Relaxed structures from a DFT study of In on Ga's site next to Li on Ga's site in GaN (P63mc)

They can include metastable forms, forms that only their symmetry keeps from distorting, and reference structures, such as a clean host or a free molecule. Many lattices were held, and may come from another functional. Learned potentials proposed many of the starting structures, and made any amorphous part.

A supercell with the defect (76 Ga, 1 In, 1 Li and 78 N atoms, net moment 2 μB), relaxed in HSE06:
156
Lattice="11.1438 -2.7574 5.1846 -1.592 -8.2721 10.3692 6.3679 -5.5148 -10.3692" pbc="T T T"
N 7.971 -6.428 -8.427
Ga 6.39 -7.37 -7.8
N 6.499 -7.432 -5.867
N 4.779 -4.462 -5.865
N 9.598 -7.363 -5.838
N 12.746 -7.354 -5.825
Ga 8.008 -6.441 -5.256
Ga 6.401 -9.236 -5.151
Ga 11.163 -6.434 -5.187
In 4.794 -6.445 -5.114
N 8.152 -6.328 -3.306
N 6.387 -9.264 -3.246
N 9.558 -9.208 -3.235
N 12.729 -9.191 -3.24
N 15.923 -9.193 -3.211
N 11.152 -6.434 -3.229
N 3.174 -3.656 -3.227
N 6.358 -3.665 -3.23
N 4.758 -6.401 -3.029
Ga 4.798 -10.093 -2.612
Ga 7.943 -10.12 -2.606
Ga 11.146 -10.124 -2.594
Ga 14.313 -10.124 -2.608
Li 6.307 -7.448 -2.649
Ga 9.599 -7.402 -2.574
Ga 12.75 -7.361 -2.589
Ga 15.923 -7.332 -2.609
Ga 4.763 -4.582 -2.552
Ga 7.941 -4.539 -2.575
N 14.216 -10.177 -0.679
N 6.367 -12.863 -0.645
N 4.763 -10.112 -0.645
N 7.958 -10.121 -0.641
N 11.116 -10.116 -0.641
N 3.154 -7.36 -0.603
N 9.557 -7.358 -0.635
N 12.741 -7.356 -0.636
N 4.766 -4.563 -0.6
N 7.956 -4.583 -0.635
N 11.139 -4.596 -0.638
N 3.181 -1.829 -0.64
N 6.362 -7.346 -0.408
Ga 7.964 -11.958 -0.007
Ga 11.141 -11.954 0
Ga 14.308 -11.976 0.003
Ga 4.774 -11.949 -0.015
Ga 6.361 -9.252 -0.003
Ga 9.537 -9.203 0.005
Ga 12.703 -9.203 0.005
Ga 4.715 -6.399 -0.003
Ga 8.008 -6.4 0.011
Ga 11.156 -6.432 0.004
Ga 14.32 -6.4 0.005
Ga 3.167 -3.66 0.008
Ga 6.361 -3.668 0.021
Ga 1.592 -0.911 -0.01
N 9.558 -14.705 1.95
N 4.782 -11.941 1.936
N 7.964 -11.949 1.95
N 11.143 -11.951 1.954
N 14.325 -11.945 1.957
N 3.18 -9.196 1.96
N 6.367 -9.194 1.953
N 9.546 -9.193 1.955
N 12.723 -9.194 1.958
N 1.584 -6.437 1.959
N 4.766 -6.43 1.96
N 7.964 -6.429 1.959
N 11.142 -6.433 1.955
N 3.178 -3.675 1.957
N 6.37 -3.675 1.968
N 9.548 -3.679 1.955
Ga 6.367 -12.861 2.575
Ga 9.554 -12.869 2.59
Ga 12.741 -12.865 2.592
Ga 4.771 -10.11 2.593
Ga 7.961 -10.114 2.593
Ga 11.14 -10.113 2.593
Ga 14.33 -10.107 2.628
Ga 3.175 -7.357 2.594
Ga 6.362 -7.351 2.584
Ga 9.558 -7.358 2.592
Ga 12.741 -7.356 2.588
Ga 1.59 -4.601 2.596
Ga 4.772 -4.591 2.594
Ga 7.961 -4.588 2.603
Ga 11.142 -4.594 2.594
Ga 3.195 -1.839 2.579
Ga 6.371 -1.834 2.594
N 14.326 -15.63 4.549
N 6.368 -12.859 4.532
N 9.552 -12.869 4.547
N 12.732 -12.867 4.546
N 1.578 -10.084 4.546
N 4.789 -10.085 4.543
N 7.959 -10.11 4.545
N 11.134 -10.112 4.547
N 3.191 -7.358 4.544
N 9.552 -7.355 4.54
N 12.735 -7.354 4.544
N 6.374 -7.348 4.536
N 1.619 -4.624 4.538
N 4.785 -4.6 4.544
N 11.143 -4.595 4.549
N 7.965 -4.595 4.552
Ga 12.738 -14.703 5.179
Ga 14.321 -11.954 5.192
Ga 4.787 -11.914 5.181
Ga 7.961 -11.947 5.178
Ga 11.142 -11.948 5.184
Ga 3.184 -9.189 5.183
Ga 6.374 -9.179 5.183
Ga 9.548 -9.191 5.184
Ga 12.716 -9.19 5.194
Ga 1.6 -6.446 5.189
Ga 4.78 -6.437 5.18
Ga 7.963 -6.436 5.178
Ga 11.143 -6.438 5.176
Ga 3.19 -3.687 5.178
Ga 6.369 -3.676 5.18
Ga 9.554 -3.677 5.195
N 12.729 -14.7 7.129
N 7.961 -11.944 7.136
N 11.137 -11.948 7.138
N 3.185 -9.195 7.137
N 6.369 -9.192 7.136
N 9.55 -9.191 7.136
N 1.607 -6.459 7.139
N 4.782 -6.442 7.135
N 7.96 -6.445 7.125
N 11.145 -6.447 7.123
Ga 9.55 -12.867 7.779
Ga 12.729 -12.865 7.78
Ga 1.585 -10.099 7.775
Ga 4.773 -10.102 7.778
Ga 7.96 -10.099 7.779
Ga 11.138 -10.109 7.782
Ga 3.189 -7.36 7.775
Ga 6.371 -7.356 7.778
Ga 9.553 -7.35 7.778
Ga -0.002 -7.344 7.768
N 4.774 -10.115 9.732
N 7.959 -10.109 9.73
N 11.138 -10.103 9.733
N 3.186 -7.359 9.729
N 6.352 -7.375 9.729
N 9.55 -7.348 9.726
Ga 7.966 -11.938 10.374
Ga 11.135 -11.935 10.373
Ga 3.185 -9.192 10.366
Ga 6.363 -9.2 10.373
Ga 9.55 -9.182 10.375
N 11.134 -11.944 12.324
N 6.368 -9.193 12.325
N 9.539 -9.2 12.325
Ga 7.96 -10.11 12.963
